First-principles data

## amorphous mixed oxide of indium, gallium and zinc in the atomic proportions 10:1:1, O atom (bonded to 3 In; 3.88 Å from the defect) at interstitial H (charge +1; as a hydroxyl; nearest metals In at 2.5 Å, In at 2.6 Å, In at 2.6 Å, In at 2.9 Å and In at 3.1 Å)
HSE06 on r²SCAN geometries results
remark: such values missed their lab check; a learned potential made the glass
quadrupole coupling C_Q of ¹⁷O: -4.62 MHz

## gaseous MnCl(CO)2, name: dicarbonylchloromanganese
ωB97M-V//ωB97X-D3(BJ) results
remark: not checked against measurements; spin-contaminated
vertical electron affinity: 1.17 eV

## surface-hydroxylated anatase TiO2(001) (4.7 OH_t/nm²), C atom (bonded to 3 H and C; 2.2 Å above the adsorbate-free surface's top heavy atom) of intact adsorbed iPrOH, adsorbate coverage of 0.78 per nm²
r²SCAN+rVV10 results
remark: the real surface's full reconstruction is left out
bond length C-H: 1.09 Å
bond length C-C: 1.51 Å

## O6 Re2 Sc1 [P21/c], r2SCAN-relaxed structure, b < c < a
r2SCAN meta-GGA results
product ρλ of resistivity and mean free path (constant mean free path, from the conductivity's mean over directions): 27.1 ×10⁻¹⁶ Ω m²

## 2×2-reconstructed InN(0001) surface with N adatoms and H coverage, reaction Mg(C5H5)2(g) + H* → MgC5H5* + C5H6(g) (exchange with a surface group; the molecule's C atom bonds to the surface group's H atom, and the rest of the molecule stays on the surface) at a surface N adatom, cell cross-section 1.30 nm² parallel to the surface
r²SCAN+rVV10 results
remark: not checked against measurements
adsorption energy before reaction (negative if bound): -1.20 eV
reaction energy (from the separated reactants to the separated products): 0.75 eV
reaction energy (from the separated reactants to the adsorbed products, before desorption): 0.01 eV
desorption energy of the gaseous product: 0.74 eV

## H-covered Si(001)-2×1, with one Ge atom just under the site, reaction Ge2H6(g) + H* → GeH3* + GeH4(g) (exchange with a surface group; the molecule's Ge atom gives one of its own H atoms to the leaving group, and takes the surface's) at a surface Si atom, 2.36 nm² cell
HSE06-D3(BJ)//r²SCAN+rVV10 results
remark: not checked against measurements; the saddle covers only part of the step
activation barrier (from the adsorbed state): 1.68 eV
transition-state energy (relative to the separated reactants): 1.13 eV
reverse barrier (from the adsorbed products): 1.62 eV
overall barrier (largest rise from any state to a later one, desorption included): 1.68 eV

## polar orthorhombic (Pca21) ZrO2 with Ti on 6.25% of the cation sites, (001) film at +3% biaxial strain, one quasi-random Zr30Ti2O64 cell, single domain, axis 1 the long one and 3 along the polarization as counted from fluorite
r²SCAN+rVV10 results
clamped-ion piezoelectric constant e33: 0.54 C/m²
internal-strain part of the piezoelectric constant e33: -3.13 C/m²
clamped-ion elastic constant C33: 400 GPa

## gaseous NiF(OH), name: fluoro(hydroxo)nickel
ωB97M-V//ωB97X-D3(BJ) results
change in the cation's energy on relaxing from the neutral's geometry: -0.13 eV
change in the anion's energy on relaxing from the neutral's geometry: -0.21 eV

## wurtzite AlN with Zr on 6.25% of the cation sites and compensating vacancies on 2.08% of the cation sites, stress-free, one quasi-random Al44Zr3N48 cell, uniform polarization reversal through the layered hexagonal structure
r²SCAN+rVV10 results
mean travel of the anions relative to the cations: 1.118 Å
effective charge of an anion over its travel: -2.99 e

## a free-standing (010) film of 6 cation layers cut from polar orthorhombic (Pca21) ZrO2, polar axis c, with 2 × (O replaced by NH) on each face per 27 Å² cell
r²SCAN+rVV10 results
remark: not checked against measurements
effective coordination number in cation layer 1 (counted from the surface, mean of both faces): 5.6
effective coordination number in cation layer 2 (counted from the surface, mean of both faces): 6.6
effective coordination number in cation layer 3 (counted from the surface, mean of both faces): 6.8

## gaseous GaI3, name: gallium triiodide
ωB97X-D3(BJ) results
zero-point energy: 0.063 eV

## one nitrogen atom per cell adsorbed on MnP-type RhSi(010), in-plane cell area 142 Å²
r2SCAN meta-GGA results
remark: not checked against measurements
fraction of reflected electrons that keep their in-plane wavevector: 0.78
fraction of electrons reflected into another band: 0.41

## wurtzite zinc oxide, arsenic dopant on an oxygen site (AsO), neutral charge state, 1 unpaired electron, defect concentration 1 × 10²⁰ cm⁻³
PBEsol (partly with r²SCAN force constants) + T-matrix and Boltzmann transport results
remark: the same calculation in r2SCAN missed its lab check; leaves out scattering by the defect's spin or reorientation; the longest shear waves are probably too slow; sensitive to a small gap between the defect's levels
mean phonon-defect scattering rate from the force-constant change alone (0.5 THz): 0.33 ns⁻¹
mean phonon-defect scattering rate from the force-constant change alone (1 THz): 5.6 ns⁻¹

## amorphous Ga-Zn oxide (Ga:Zn = 1:5), Zn atom (neighbours O at 1.88, 1.93 and 1.98 Å; H at 1.59 Å; nearest metal Ga at 2.97 Å; 1.59 Å from the defect) at interstitial H (charge 0; as H on metal; nearest metals Zn at 1.6 Å, Zn at 1.7 Å, Zn at 2.6 Å, Zn at 2.7 Å and Ga at 3.3 Å)
LAK on r²SCAN geometries results
remark: a learned potential made the glass; the structure isn't a minimum in HSE06; this form is never the stable one in HSE06
net s spin on the atom (in its PAW sphere): 0.003 electrons
net p spin on the atom (in its PAW sphere): 0.012 electrons
net d spin on the atom (in its PAW sphere): 0.072 electrons

## near-interface Ga dangling bond with three N back-bonds at Si3N4 on both polar faces of GaN, 0.6 Å into the GaN from interface 1, the Ga face, (0001), of GaN against Si3N4, total charge 0, reaction: Ga• + H2 → Ga-H + H
RPBE results
remark: one path at one site in one model; the released atom ends up bonded, not free; an end point may not be fully relaxed; not checked against measurements
energy of the final state relative to the neutral dangling bond alone and H2 in the gas: 1.47 eV
reaction energy from separated reactants to separated products: 1.33 eV

## gaseous HfCp(NMe2), name: (cyclopentadienyl)(dimethylamido)hafnium
ωB97M-V without VV10//ωB97X-D3(BJ) results
remark: not checked against measurements; spin-contaminated
mean static electronic polarizability: 22.1 Å³

## an isolated pair of neutral Mo and Os atoms, lowest electronic state found, relative to the separate atoms
scalar-relativistic CCSD(T) results
remark: not checked against measurements; lacks spin-orbit coupling, which matters here; less sure, as one determinant describes the pair poorly
interaction energy (1.1 Å apart): 134.7 eV
interaction energy (1.6 Å apart): 4.642 eV
interaction energy (1.8 Å apart): -1.846 eV

## gaseous SeH(NEtMe), name: (ethylmethylamido)hydridoselenium
PBE0-D3(BJ)//ωB97X-D3(BJ) results
remark: not checked against measurements; the ion is at best metastable
adiabatic ionization energy: 7.44 eV

## gas-phase dissociative ionization e⁻ + Hf(EtCp)(NMe2) → Hf(NMe2) + EtCp⁺ + 2 e⁻
r²SCAN-D4//ωB97X-D3(BJ) results
remark: not checked against measurements; a ground state's spin is unsure
thermochemical threshold energy at 0 K: 11.86 eV

## Si-terminated C54-TiSi2(111) with one Ti atom 1.8 Å below the surface replaced by Hf, axis convention a < b < c
BEEF-vdW on rescaled rev-vdW-DF2 geometries results
remark: the same calculation in rev-vdW-DF2 missed its lab check on pure metals; the clean surface is partly reconstructed
substitution energy (Hf taken from solid Hf, Ti returned to solid Ti): -0.03 eV
segregation energy (from the like site 4.7 Å deep, negative if this site is favored): -0.42 eV

## wurtzite GaN containing 8.33 at.% boron relative to total cations, (0001) film, in-plane biaxial strain +2%, a single quasi-random Ga44B4N48 configuration
r²SCAN+rVV10 results
remark: not checked against measurements
longitudinal sound speed along c at open circuit: 8.13 km/s

## clean (110) surface of tungsten, reaction Zr(NMe2)4 → C8H23N4Zr* + H* (by C-H scission; Zr(NMe2)4 = tetrakis(dimethylamido)zirconium) at a full inhibitor layer of acetylacetone (enol) (bound by Hacac → C5H7O2* + ½ H2; 2.7 per nm²), cell footprint 1.48 nm²
r²SCAN+rVV10 results
remark: an unconfirmed saddle
reacting C-H distance at the transition state: 1.90 Å
reacting H-W distance at the transition state: 1.87 Å
reacting C-W distance at the transition state: 3.48 Å

## decomposition of surface-bound C2H6 to 2 surface-bound CH3 fragments on the Ru(0001) facet
r²SCAN+rVV10//rev-vdW-DF2 results
remark: the same calculation in rev-vdW-DF2 missed its lab check
activation barrier from the adsorbed reactant: 2.05 eV
energy of the transition state relative to the gas-phase reactant: 1.67 eV

## TiN(111), with a full layer of O in the places of the next N, and H on one O in three, etch step *Ti + *OH + HF(g) → *Ti-F + H2O(g) (HF turning OH into H2O), simulation cell with a 0.93 nm² cross-section parallel to the surface
r²SCAN+rVV10 results
remark: not checked against measurements
adsorption energy before reaction (negative if bound): -0.68 eV
reaction energy (from the separated reactants to the separated products): -0.11 eV
reaction energy (from the separated reactants to the adsorbed products, before desorption): -0.76 eV
desorption energy of the gaseous product: 0.65 eV

## the gas-phase reaction Si(NCO)(OMe)3 → Si(OMe)3 + NCO
PBE0-D3(BJ) results
remark: not checked against measurements
bond dissociation enthalpy at 298 K: 523.3 kJ/mol
reaction entropy at 298 K and 1 bar: 161 J/(mol K)

## SiI* + H* -> HI* + Si* step on the Mo(321) slab
RPBE//rev-vdW-DF2 results
remark: not checked against measurements
reaction energy (each species adsorbed separately): 0.54 eV

## Si-H bond breaking by aqueous HF2⁻ etchant on silicon (SiH(SiH3)2-H cluster model), no further explicit waters, etchant at 1 mol/L, associative path
PBE0-D3(BJ)/SMD//B3LYP-D4 results
remark: this method missed its lab check; with so few waters the separated reactants lie too high, so the etchant seems too reactive
Gibbs energy of the reactant complex relative to the separated reactants (25 °C): 29.8 kJ/mol
Gibbs energy of the first transition state relative to the separated reactants (Si-F forms, 25 °C): 83.4 kJ/mol
Gibbs energy of the intermediate relative to the separated reactants (adduct, 25 °C): 51.4 kJ/mol
Gibbs energy of the second transition state relative to the separated reactants (Si-H breaks and H transfer, 25 °C): 66.4 kJ/mol
Gibbs energy of the product complex relative to the separated reactants (25 °C): -37.8 kJ/mol

## pre-reactive complex for the protonolysis reaction AlF3 + HI → AlF2I + HF in the gas phase, multiplicity: singlet
ωB97X-D3(BJ) results
entropy at 298 K and 1 bar relative to the separated reactants: -108.5 J/(mol K)
total Hirshfeld charge on the first reactant's atoms: -0.34 e

## ordered Hf0.5Zr0.5O2 [Pc], gallium dopant on a hafnium site (GaHf), net spin moment: 1 μB for charge -2, 0 μB for charge -3
HISS results
remark: one charge is never the lowest (negative U); the same atoms are lower as another defect; such values missed their lab check
relaxation energy (charge -2, from the geometry of charge -3): 1.59 eV
Huang Rhys factor (charge -2, from the geometry of charge -3): 35
effective phonon energy (charge -2, along the -2/-3 configuration coordinate): 41 meV
relaxation energy (charge -3, from the geometry of charge -2): 1.16 eV
Huang Rhys factor (charge -3, from the geometry of charge -2): 33
effective phonon energy (charge -3, along the -2/-3 configuration coordinate): 29 meV

## oxygen vacancy in 4:2:3 amorphous In-Ga-Zn oxide (In:Ga:Zn cation ratio), site average
DD-PBE0 results
remark: a learned potential made the glass; not checked against measurements
lowest single-hop barrier (charge +2, the vacancy moves): 0.60 eV

## gaseous CpH, name: cyclopentadiene
binary-encounter-Bethe (BEB) theory on Hartree-Fock orbitals with an ωB97M-V threshold results
remark: not checked against measurements
total electron-impact ionization cross section at 10 eV: 0.310 Å²
total electron-impact ionization cross section at 12 eV: 0.798 Å²
total electron-impact ionization cross section at 15 eV: 1.81 Å²
total electron-impact ionization cross section at 20 eV: 4.06 Å²
total electron-impact ionization cross section at 30 eV: 7.60 Å²
total electron-impact ionization cross section at 50 eV: 10.6 Å²

## otherwise clean Si (001)-2×1 surface with −1.5% in-plane lattice strain, reaction H* + H* → H2(g) (recombinative desorption) at neighbouring atoms of two dimers in one row (Si-H and Si-H), cell cross-section 2.29 nm² parallel to the surface
transition-state theory on r²SCAN+rVV10 results
remark: this method missed its lab check on barriers; a state with two lone dangling bonds may have a lower, spin-polarized form
log10 of the rate constant of crossing the barrier in s⁻¹ (400 °C): -2.1
log10 of the rate constant of crossing the barrier in s⁻¹ (600 °C): 1.5
log10 of the rate constant of crossing the barrier in s⁻¹ (800 °C): 3.7
log10 of the rate constant of crossing the barrier in s⁻¹ (1000 °C): 5.3